At the r2SCAN, of the electrons alone, at long wavelengths level, BLi2O4Sb (Cc, no. 9) shows a refraction index of 1.660 and a birefringence of 0.171. At the r²SCAN level, CsPb7 (R-3m, no. 166) shows a computed VBM–CBM gap of 0.00 eV. According to r²SCAN, MoO6PbSr2 (Cmc21, no. 36) has a net spin moment of 0.00 μ_B/atom. According to r²SCAN, Cs2H6NaSc (Fm-3m, no. 225) has a cell volume per atom of 18.3 Å^3/atom. At the r2SCAN, from the optical spectrum level, NbS2Sb (P-6m2, no. 187) (wavelength: 633, thickness: 10) shows an intraband plasma frequency of 5.44 eV. At the GGA-PBEsol level, AgIn4NaSn (P4/mmm, no. 123) shows a net spin moment of 0.00 μ_B/atom. According to r2SCAN+rVV10, GeHf2SeTe (R3m, no. 160) has a formation energy from the elements of -1.02 eV atom⁻¹. According to HSE, InO6TaTi (Pc, no. 7) has a net spin moment of 0.00 μ_B/atom. At the LDA level, Cl9Eu (R-3, no. 148) shows an absorption length at 30.4 nm (TDDFT) of 95.6 nm, an absorption length at 58.4 nm (TDDFT) of 11.0 nm, a TD-DFT reflectivity R at λ = 30.4 nm of 0.38 %, a TD-DFT reflectivity R at λ = 58.4 nm of 7.3 % and a ratio of the absorption depth at 30.4 nm to that at 58.4 nm of 8.7. According to r2SCAN+rVV10, Au4K3Zn5 (R3m, no. 160) has a density of 8.18 g/cm³, a cohesive energy of 2.34 eV atom⁻¹ and a density of states at the Fermi energy of 0.29 per eV per atom. According to r²SCAN, CaSn2 (R-3m) has a cell volume per atom of 31.5 Å^3/atom. At the r²SCAN level, arsenopyrite-type RuSbTe (P21/c, no. 14) shows a formation energy from the elements of -0.36 eV atom⁻¹.